Simulation summary

Ge2 S1 Se3 (C2, no. 5), ε = +1.6% along [001], all other strain components zero
functional: PBE
static dielectric constant: 9.8

CdCl2 (P63mc)
functional: PBE+D3(BJ)
static dielectric constant: 7.0

N2 Nb1 Ta1 (Imm2, no. 44)
functional: PBE
remark: doubtful
static dielectric constant: 25.6

Mg2 S1 Se1 (P-4m2, no. 115), ε = +1.6% along [001], all other strain components zero
functional: PBEsol
static dielectric constant: 7.1

Mg5 O6 Zn1 (P2/m, no. 10), ε = -3.6% along [001], all other strain components zero
functional: PBE
static dielectric constant: 11.2

Al1 B1 N2 (P3m1, no. 156), (0001) in-plane biaxial strain of -1.5%
functional: PBEsol
static dielectric constant: 9.8

Ag1 Cs2 F6 Y1 (Fm-3m, no. 225), +4.5% biaxial strain parallel to (110), zero out-of-plane strain
functional: r²SCAN
static dielectric constant: 16.3

O3-NaCoO2 (R-3m)
functional: PBE
remark: doubtful
static dielectric constant: 11.0

zinc-blende GaP (F-43m, no. 216)
functional: PBEsol
static dielectric constant: 12.7
experiment: static permittivity = 11.1 (zincblende, 298 K)

La1 O3 Y1 (P3m1, no. 156), (0001) in-plane biaxial strain of +2.4%
functional: PBE
static dielectric constant: 27.6
experiment: La1 O3 Y1 (Pnma): static permittivity = 29 (film, La2O3 and Y2O3 combined 1:1)

Ba2 O6 Sn1 Zr1 (P4/mmm, no. 123), at a pressure of 12 GPa
functional: PBE
static dielectric constant: 22.8

MgZnO2 (R-3m)
functional: PBE
static dielectric constant: 18.2